Computed values

When Y2NiS (Cmcm) is calculated with r2SCAN meta-GGA, the interband contribution to ε2 at 0.5 eV is 57, the interband contribution to ε2 at 0.75 eV is 40, the interband contribution to ε2 at 1 eV is 21, the interband contribution to ε2 at 1.25 eV is 21, the interband contribution to ε2 at 1.5 eV is 21 and the interband contribution to ε2 at 2 eV is 12.
We ran r2SCAN meta-GGA on CoRhPd₂As₂ (P-4m2, tetragonal) and found that its interband contribution to ε2 at 0.5 eV is 24, its interband contribution to ε2 at 0.75 eV is 28, its interband contribution to ε2 at 1 eV is 32, its interband contribution to ε2 at 1.25 eV is 32, its interband contribution to ε2 at 1.5 eV is 36 and its interband contribution to ε2 at 2 eV is 21.
When BaAuZn (P63/mmc) is calculated with r2SCAN meta-GGA, the interband contribution to ε2 at 3 eV is 4.2 and the interband contribution to ε2 at 5 eV is 5.6.
We ran r2SCAN meta-GGA on Hf₂RhGa₂ (C2/m, monoclinic) and found that its interband contribution to ε2 at 0.5 eV is 59, its interband contribution to ε2 at 0.75 eV is 56, its interband contribution to ε2 at 1 eV is 42, its interband contribution to ε2 at 1.25 eV is 31, its interband contribution to ε2 at 1.5 eV is 27 and its interband contribution to ε2 at 2 eV is 17.
We ran r2SCAN meta-GGA on SrIrGeSi₂ (I4mm, tetragonal) and found that its interband contribution to ε2 at 0.5 eV is 62, its interband contribution to ε2 at 0.75 eV is 52, its interband contribution to ε2 at 1 eV is 39, its interband contribution to ε2 at 1.25 eV is 36, its interband contribution to ε2 at 1.5 eV is 33 and its interband contribution to ε2 at 2 eV is 13.
When Sc₅Si₆ (Cmmm, orthorhombic) is calculated with r2SCAN meta-GGA, the interband contribution to ε2 at 3 eV is 14 and the interband contribution to ε2 at 5 eV is 11.
We ran r2SCAN meta-GGA on Ta₃WMn₄ (Pmmm, orthorhombic) and found that its interband contribution to ε2 at 3 eV is 29 and its interband contribution to ε2 at 5 eV is 17.
We ran r2SCAN meta-GGA on YCu₈Zn₃ (P3m1, trigonal) and found that its interband contribution to ε2 at 3 eV is 11 and its interband contribution to ε2 at 5 eV is 6.1.